formula	system	method	remark	result
loss of one H from AlH3(N(CH3)3)* to form AlH2(N(CH3)3)* and H* on mixed Al/Ni-terminated NiAl(110)	-	optB88-vdW//rev-vdW-DF2	the same calculation in rev-vdW-DF2 missed its lab check	activation barrier from the adsorbed reactant 0.12 eV; energy of the transition state relative to the gas-phase reactant -1.71 eV
the reaction CH3CH2CHC* → CH2CH2CHC* + H* on Ir(211)	-	r2SCAN+rVV10//rev-vdW-DF2	the same calculation in rev-vdW-DF2 missed its lab check	activation barrier from the adsorbed reactant 0.33 eV
decomposition of surface-bound CH3CH2OH to surface-bound CH3CHOH and hydrogen adatom on Co(0001)	-	r2SCAN+rVV10//rev-vdW-DF2	the same calculation in rev-vdW-DF2 missed its lab check	activation barrier from the adsorbed reactant 0.90 eV; energy of the transition state relative to the gas-phase reactant 0.12 eV
CH3NHCHCH* → CH3NCHCH* + H* on Co/Si-terminated CoSi(100)	-	optB88-vdW//rev-vdW-DF2	the same calculation in rev-vdW-DF2 missed its lab check	activation barrier from the adsorbed reactant 0.80 eV
scission of surface-bound CC(O)CHC(CF2)O into surface-bound CHC(CF2)O and CCO on Cu(111)	-	optB88-vdW//rev-vdW-DF2	the same calculation in rev-vdW-DF2 missed its lab check; a lower path, on which other bonds change too, may exist	activation barrier from the adsorbed reactant 0.81 eV
scission of surface-bound CH3CO into surface-bound CH3 and CO on Ru(10-11)	-	rev-vdW-DF2	this method missed its lab check	activation barrier from the adsorbed reactant 1.04 eV
SiH3Br* dissociation to SiH2Br* + H* over the hexagonal MoSi2(10-11) surface with Si termination	-	optB88-vdW//rev-vdW-DF2	the same calculation in rev-vdW-DF2 missed its lab check; the saddle is mainly another motion than the bond's breaking; further bonds break past the saddle	activation barrier from the adsorbed reactant 0.25 eV; energy of the transition state relative to the gas-phase reactant -0.22 eV
reaction Al(EtCp)* → Al* + (EtCp)* on Al-terminated RuAl(100)	-	optB88-vdW//rev-vdW-DF2	the same calculation in rev-vdW-DF2 missed its lab check; DFT didn't follow the whole path	activation barrier from the adsorbed reactant 0.23 eV; energy of the transition state relative to the gas-phase reactant -0.80 eV
reaction Ti(N(CH3)2)3(Cp)* → Ti(CH3NCH2)(N(CH3)2)2(Cp)* + H* on Si-terminated TiSi(210) (axes b < c < a)	-	rev-vdW-DF2	this method missed its lab check	activation barrier from the adsorbed reactant 0.77 eV; energy of the transition state relative to the gas-phase reactant -0.41 eV
AlH(CH3)2(ads) → AlH(CH3)(ads) + CH3(ads) on Al3Sc(111) (Al/Sc termination, Al precoverage 16.4 nm⁻²)	cell cross-section 1.16 nm^2	rev-vdW-DF2	this method missed its lab check on clean surfaces' barriers; the surface itself rearranges; the layer rearranges into a lower form than its reference; an adsorbed state may be short-lived; counts from the reactant's rearranged layer	activation barrier from the adsorbed reactant 0.46 eV
the reaction Nb(CH3)3Cl2* → Nb(CH3)2Cl2* + CH3* on Si-terminated NbSi2(10-12)	-	r2SCAN+rVV10//rev-vdW-DF2	the same calculation in rev-vdW-DF2 missed its lab check	activation barrier from the adsorbed reactant 0.17 eV; energy of the transition state relative to the gas-phase reactant -1.51 eV
reaction NiCl* → Ni* + Cl* on Ni-terminated δ-Ni2Si(100) (axes b < a < c)	-	rev-vdW-DF2	this method missed its lab check	activation barrier from the adsorbed reactant 0.25 eV
reaction Mo((CH3)3CN)2(N(CH3)2)2* → Mo((CH3)3CN)2(N(CH3)2)* + N(CH3)2* on Mo(110) precovered with 4.6 O per nm²	cell cross-section 1.75 nm^2	RPBE//rev-vdW-DF2	the reactant is unbound in this method, so this means little	activation barrier from the adsorbed reactant 0.51 eV
reaction AlH3(N(CH3)3)* → AlH3* + N(CH3)3* on Al-terminated θ-CuAl2(001) precovered with 1.1 acac per nm²	1.83 nm² cell, acac: acetylacetonate	RPBE//rev-vdW-DF2	only an estimate, as no saddle converged	activation barrier from the adsorbed reactant 0.68 eV; energy of the transition state relative to the gas-phase reactant -0.10 eV
the reaction Mo(N(CH3)2)3(NH2)* → Mo(N(CH3)2)3* + NH2* on Mo/N-terminated β-Mo2N(001)	-	RPBE//rev-vdW-DF2	-	activation barrier from the adsorbed reactant 0.33 eV
reaction AlCpI2* → AlI2* + (Cp)* on Al-terminated Al3Ta(110)	-	optB88-vdW//rev-vdW-DF2	the same calculation in rev-vdW-DF2 missed its lab check	activation barrier from the adsorbed reactant 0.46 eV; energy of the transition state relative to the gas-phase reactant -2.13 eV
the reaction SiF2CH3* → SiFCH3* + F* on Si-terminated PtSi(011) (axes b < a < c)	-	optB88-vdW//rev-vdW-DF2	the same calculation in rev-vdW-DF2 missed its lab check	activation barrier from the adsorbed reactant 0.63 eV
decomposition of adsorbed Ir(CO)2 to adsorbed Ir(CO) and adsorbed CO on Al/Ir-terminated IrAl(110)	-	rev-vdW-DF2	this method missed its lab check; an earlier saddle may be higher	activation barrier from the adsorbed reactant 0.57 eV
decomposition of adsorbed CHNH2 to adsorbed NH2 and adsorbed CH on Al/Co-terminated CoAl(110)	-	optB88-vdW//rev-vdW-DF2	the same calculation in rev-vdW-DF2 missed its lab check	activation barrier from the adsorbed reactant 0.46 eV
fragmentation of surface-bound SiCl2CH3 into surface-bound CH3 and SiCl2 on the Si-terminated (021) plane of C49-type TiSi2 (a shortest, b longest)	-	r2SCAN+rVV10//rev-vdW-DF2	the same calculation in rev-vdW-DF2 missed its lab check	activation barrier from the adsorbed reactant 1.42 eV
CH2C(CH)CH2* dissociation to CH2C(CH)CH* + H* over the Ru/Si-terminated CsCl-type RuSi(110) slab	-	rev-vdW-DF2	this method missed its lab check	activation barrier from the adsorbed reactant 0.85 eV
decomposition of adsorbed Ti(NH3)Br to adsorbed TiBr and adsorbed NH3 on N/Ti-terminated TiN(100)	-	optB88-vdW//rev-vdW-DF2	the same calculation in rev-vdW-DF2 missed its lab check	activation barrier from the adsorbed reactant 0.54 eV
decomposition of surface-bound CH2CHCHCH2 to surface-bound CH2CHCCH2 and hydrogen adatom on Rh(111)	-	r2SCAN+rVV10//rev-vdW-DF2	the same calculation in rev-vdW-DF2 missed its lab check; the slab's lower magnetic state isn't used	activation barrier from the adsorbed reactant 0.43 eV; energy of the transition state relative to the gas-phase reactant -2.29 eV
surface reaction PH* → H* + P* on the Si-terminated MnP-type RhSi(011) surface (axes b < a < c)	-	r2SCAN+rVV10//rev-vdW-DF2	the same calculation in rev-vdW-DF2 missed its lab check	activation barrier from the adsorbed reactant 0.44 eV
reaction CH3Cl* → CH3* + Cl* on Si-terminated ZrSi2(021) (axes c < a < b)	-	rev-vdW-DF2	this method missed its lab check	activation barrier from the adsorbed reactant 0.47 eV; energy of the transition state relative to the gas-phase reactant 0.00 eV
formation of Ta(HF)(NH)* from Ta(NH2)F* on the N-terminated (10-11) facet of ε-phase TaN	-	r2SCAN+rVV10//rev-vdW-DF2	the same calculation in rev-vdW-DF2 missed its lab check	activation barrier from the adsorbed reactant 2.63 eV
reaction Ir(acac)(CO)2* → Ir(acac)(CO)* + CO* on Si-terminated IrSi(011) (axes b < a < c)	acac: acetylacetonate	rev-vdW-DF2	this method missed its lab check; the saddle has no imaginary mode on a rigid slab	activation barrier from the adsorbed reactant 0.46 eV; energy of the transition state relative to the gas-phase reactant -2.30 eV
the reaction SiCl2N(CH3)2* → SiClN(CH3)2* + Cl* on Si-terminated Mo3Si(110)	-	RPBE//rev-vdW-DF2	-	activation barrier from the adsorbed reactant 0.41 eV
CH2N* → HCN* + H* on the Si-terminated NiSi2(111) surface	-	rev-vdW-DF2	this method missed its lab check; the barrier may be too low, as DFT didn't follow the whole path	activation barrier from the adsorbed reactant 1.25 eV
Al(CH3)Cl* → Al(CH3)* + Cl* on Al/Rh-terminated RhAl(110)	-	optB88-vdW//rev-vdW-DF2	the same calculation in rev-vdW-DF2 missed its lab check	activation barrier from the adsorbed reactant 0.11 eV